crystal & space group & system & functional & remark & result \\
\hline
Hf-substituted perovskite SrZrO3 (2 Hf on Zr sites per 8 formula units) & - & one stress-free SQS supercell, P21/m symmetry, apc ≤ bpc ≤ cpc & r2SCAN+rVV10 & not checked against measurements & a-axis length 4.088 angstrom; lattice parameter b 4.097 angstrom; lattice parameter c 4.097 angstrom; formula-unit volume 68.61 Å3; average M–X–M angle between connected octahedra 156.1 degrees; maximum absolute deviation of the lattice angles α, β, γ from 90° 0.4 degrees \\
rocksalt-structured GaN with 37.5% of its cation sites taken by Zn and 12.5% by Mo & - & relaxed lattice parameters and positions (zero stress), one Ga24Zn18Mo6N48 SQS, no configurational averaging & DFT (LDA) & not checked against measurements & cell length a 4.270 angstrom \\
Mg+Ge co-substituted AlN in the zinc blende structure (cation site fractions: Mg 8.33%, Ge 8.33%) & - & relaxed lattice parameters and positions (zero stress), one Al40Mg4Ge4N48 SQS, no configurational averaging & DFT (LDA) & not checked against measurements & cell length a 4.371 angstrom \\
Ca,W-codoped polar orthorhombic ZrO2 (Pca2₁) with 3.12% Ca and 3.12% W on the cation sites & - & relaxed lattice parameters and positions (zero stress), one Zr30CaWO64 SQS, no configurational averaging & hybrid DFT (HSE06) & not checked against measurements & cell length a 5.278 angstrom; lattice constant b 5.061 angstrom; lattice constant c 5.090 angstrom \\
Ca,W-codoped polar orthorhombic HfO2 (Pca2₁) with 6.25% Ca and 6.25% W on the cation sites & - & relaxed lattice parameters and positions (zero stress), one Hf28Ca2W2O64 SQS, no configurational averaging & hybrid DFT (HSE06) & not checked against measurements & cell length a 5.254 angstrom; lattice constant b 5.044 angstrom; lattice constant c 5.074 angstrom \\
8-formula-unit perovskite SrHfO3 cell containing 2 Er in place of Hf and 1 vacant O site & - & Pm-symmetry configuration, lowest in energy of those found, stress σ = 0, pseudocubic directions with c ≥ b ≥ a & r2SCAN+rVV10 & not checked against measurements & a-axis length 4.082 angstrom; lattice parameter b 4.113 angstrom; lattice parameter c 4.122 angstrom; formula-unit volume 69.21 Å3; average M–X–M angle between connected octahedra 155.7 degrees; maximum absolute deviation of the lattice angles α, β, γ from 90° 0.5 degrees \\
B1-phase GaN with Dy occupying 4.17% of cation sites & - & relaxed lattice parameters and positions (zero stress), one Ga46Dy2N48 SQS, no configurational averaging & DFT-PBEsol & not checked against measurements & cell length a 4.257 angstrom \\
BaTiO3–BaSnO3 perovskite superlattice with (001) orientation & - & 1 and 1 cation planes in turn, stress-free, space group Amm2, pseudocubic axes a ≤ b & r2SCAN+rVV10 & not checked against measurements & a-axis length 4.092 angstrom; lattice parameter b 4.092 angstrom; lattice parameter c 4.027 angstrom; formula-unit volume 67.43 Å3; average M–X–M angle between connected octahedra 175.2 degrees; maximum absolute deviation of the lattice angles α, β, γ from 90° 0.2 degrees \\
perovskite-phase CaTiO3 with 1 indium and 1 niobium co-substituted for titanium in every 8 formula units & - & zero-stress geometry in P1, lowest-energy atomic arrangement found, axes chosen so that apc ≤ bpc ≤ cpc & r2SCAN+rVV10 & not checked against measurements & a-axis length 3.837 angstrom; lattice parameter b 3.855 angstrom; lattice parameter c 3.863 angstrom; formula-unit volume 57.13 Å3; average M–X–M angle between connected octahedra 151.7 degrees; maximum absolute deviation of the lattice angles α, β, γ from 90° 1.3 degrees \\
Ca/O co-doped Al0.75Sc0.25N (4.17% Ca on metal sites, 4.17% O on anion sites) constrained to the flat-layered hexagonal geometry & - & relaxed lattice parameters and positions (zero stress), one Al34Sc12Ca2N46O2 SQS, no configurational averaging & DFT (LDA) & not checked against measurements & cell length a 3.390 angstrom; lattice constant c 4.262 angstrom \\
8-formula-unit perovskite SrTiO3 cell containing 2 Na in place of Sr and 1 vacant O site & - & Pm-symmetry configuration, lowest in energy of those found, stress σ = 0, pseudocubic directions with c ≥ b ≥ a & DFT (LDA) & not checked against measurements; its symmetry isn't settled & a-axis length 3.836 angstrom; lattice parameter b 3.837 angstrom; lattice parameter c 3.849 angstrom; formula-unit volume 56.67 Å3; average M–X–M angle between connected octahedra 170.5 degrees \\
zinc blende GaN with Li on 4.17% of the cation sites and Ti on 8.33% of the cation sites & - & stress-free, one quasi-random Ga42Ti4Li2N48 cell & r2SCAN+rVV10 & not checked against measurements & cell length a 4.501 angstrom \\
AlN:Zn,Hf (16.7 and 16.7 cat%, respectively), layered hexagonal structure with the layers fixed flat & - & wz (0001) in-plane lattice, ε∥ = 0%, 1 SQS, Al32Zn8Hf8N48 & DFT (r2SCAN) & not checked against measurements & cell length a 3.218 angstrom; lattice constant c 4.633 angstrom \\
Ru & Fm-3m & under a constant hydrostatic tension of 2 GPa & DFT-PBEsol & - & cell length a 3.777 angstrom \\
rocksalt-structured AlN with 8.33% of its cation sites taken by Li and 16.7% by Ti & - & relaxed lattice parameters and positions (zero stress), one Al36Ti8Li4N48 SQS, no configurational averaging & r2SCAN+rVV10 & not checked against measurements & cell length a 4.086 angstrom \\
Ho-doped polar orthorhombic ZrO2 (Pca2₁) with Ho on 6.25% of cation sites and charge-compensating vacancies on 1.56% of O sites & - & relaxed lattice parameters and positions (zero stress), one Zr30Ho2O63 SQS, no configurational averaging & hybrid DFT (HSE06) & not checked against measurements & cell length a 5.280 angstrom; lattice constant b 5.074 angstrom; lattice constant c 5.111 angstrom \\